DFT results

According to LAK on r2SCAN geometries, α-Ga2O3 (R-3c) with Sn on 6.25% of the Ga sites (2.6×10²¹ cm⁻³) (periodic array of neutral dopants, at the undoped r2SCAN lattice, no spin-orbit coupling) (remark: not checked against measurements) has a cell volume times rms matrix element of the dopant potential between conduction states separated by 0.86 Å⁻¹ and lying 1.91 eV from the band edge of 85 eV Å³.
According to RPBE//rev-vdW-DF2, the surface reaction SiHBr2_ads → SiHBr_ads + Br_ads on tetragonal MoSi2(110) terminated by both Mo and Si atoms (remark: not checked against measurements) has a ΔE_rxn (species adsorbed separately) of -0.35 eV.
At the HSE06 on r2SCAN geometries level, an O atom (bonded to 2 Ga and 1 Zn; 2.67 Å from the defect) at interstitial H (charge +1; as a hydroxyl; nearest metals Ga at 2.3 Å, Zn at 2.3 Å, Ga at 2.4 Å, Ga at 2.5 Å and In at 2.8 Å) in In-Ga-Zn oxide (amorphous, 1:4:1 metal atomic ratio) (remark: such values missed their lab check; a learned potential made the glass) shows a ¹⁷O quadrupole coupling constant (C_Q) of 7.01 MHz.
According to ωB97M-V/SMD//B3LYP-D4, Si-O bond cleavage in the Si(OH)3-OC(O)CH3 cluster model of deposited SiO2 by the OH⁻ anion in aqueous solution (3 additional explicit water molecules, 1 M etchant, associative mechanism) (remark: this method missed its lab check) has an overall free-energy barrier ΔG‡ (25 °C, largest climb from the reactants or any earlier minimum) of 51.0 kJ/mol, a base-10 logarithm of the per-bond Eyring rate in s⁻¹ at 25 °C and an etchant concentration of 1 mol L⁻¹ of 3.9 and an Eyring log(k_2/M⁻¹ s⁻¹) per bond at 25 °C and infinite dilution of 7.5.
At the r2SCAN level, InAs (F-43m) with Y replacing 3.12% of the In atoms (5.6×10²⁰ cm⁻³) (non-SOC calculation, ordered array of charge-neutral dopants, undoped r2SCAN+rVV10 cell parameters) (remark: not checked against measurements) shows a cell volume times rms matrix element of the dopant potential between conduction states separated by 0.90 Å⁻¹ and lying 1.27 eV from the band edge of 110 eV Å³.
At the optB88-vdW on rev-vdW-DF2 geometries level, an ordered monolayer of the aminosilane C15H36N2Si (O-H* + R-SiMe2(NMe2) → O-SiMe2R* + HNMe2, R = 11-aminoundecyl) on OH-terminated α-Al2O3(0001) with a bridging OH density of 15.3 nm⁻² (3.41 molecules/nm², 2 per cell) (remark: this kind of calculation missed its lab check; such changes were mostly too negative) shows a ΔWF upon coating (vacuum-level offset, band bending not included) of 0.63 eV.
According to r2SCAN + harmonic transition-state theory, an O vacancy near the interface of orthorhombic Hf0.5Zr0.5O2(100) on amorphous SiO2 (0.6 Å into the amorphous SiO2 from interface 1, total charge +2, reaction: H in the O vacancy + H on a nearby anion → the vacancy + H2) (remark: one path at one site in one model; more than one step, with one saddle converged; only H's modes are counted, with one too many at the saddle; no tunnelling; not checked against measurements) has a hydrogen/deuterium rate ratio of the forward reaction at 125 °C of 2.4 and a hydrogen/deuterium rate ratio of the forward reaction at 400 °C of 1.4.
At the rev-vdW-DF2//r2SCAN+rVV10 level, the etch step (*Si)(*SiH)2Si(OCH3) + H2O(g) → (*Si)(*SiH)Si(OCH3)(OH) + *SiH2 (H2O breaking the Si-Si chain bond) on Si(110):H (1 H per top Si) (1.25 nm² slab model) (remark: r2SCAN+rVV10 missed its lab check on barriers) shows an energy barrier from the adsorbed reactants to the transition state of 1.97 eV, a transition-state energy relative to the separated reactants of 1.78 eV, a reverse barrier of 1.41 eV and an overall energy barrier (largest rise from any state to a later one) of 1.97 eV.
At the harmonic transition-state theory on r2SCAN+rVV10//rev-vdW-DF2 level, the cyclo[CCHCHCHCH](a) → cyclo[CCCHCHCH](a) + H(a) step on a Ni2Al3(10-11) slab with Al termination (remark: the same calculation in rev-vdW-DF2 missed its lab check on barriers; the barrier may be far too high, as the path may not begin at the reactant's lowest pose) shows a log10(k_f/s⁻¹) at 200 °C of 0.6, a log10(k_f/s⁻¹) at 300 °C of 2.8, a log10(k_f/s⁻¹) at 400 °C of 4.4 and a log10 of the reverse rate constant in s⁻¹ at 300 °C, per site at unit coverages of -2.8.
At the r2SCAN+rVV10 level, the etch step (*N)ZrF3 + HF(g) + H2O(g) → *NH + H2O(g) + ZrF4(g) (HF breaking the last Zr-N back bond, with H2O as the proton's relay; once the site has reacted with 2 HF; Zr in place of the reacting Si atom; the site also has a dative bond to *NH2) on β-Si3N4(0001) with surface group densities of 6.0 nm⁻² for NH2 and 6.0 nm⁻² for NH (1.50 nm² slab model) shows a ΔZPE‡ (relative to the adsorbed state) of 0.01 eV, a ZPE(TS) − ZPE(separated reactants) of 0.15 eV, an E_coads(with ZPE) − E_coads(without ZPE) for both molecules before reaction of 0.14 eV and a zero-point energy correction to the reaction energy from separated reactants to separated products of 0.05 eV.
According to r2SCAN+rVV10, a bilayer of ZrSSe (S-Zr-Se from the bottom) with its upper layer shifted 5/12 of the cell's long diagonal from AbC CaB stacking (sites lettered from the bottom, anions in capitals, AbC AbC is at 1/3) (remark: not checked against measurements) has a relative energy with respect to AbC AbC stacking of 11.84 meV per unit cell, a vertical distance between the nearest atomic planes of adjacent layers of 3.119 angstrom and a Δφ (electrostatic potential in vacuum, above minus below) of -125.7 mV.
According to r2SCAN, the Ga_In–V_In pair in bixbyite diindium trioxide (most stable configuration of each charge state) (remark: its two charges lie on unlike sites or axes; not checked against measurements) has a (-1/-3) CTL above the VBM of 1.46 eV, a rate of change with pressure of E_T − E_V for the (-1/-3) level of 28 meV/GPa and a pressure coefficient of the (-1/-3) transition level relative to the conduction band, as depth below the CBM of 6 meV/GPa.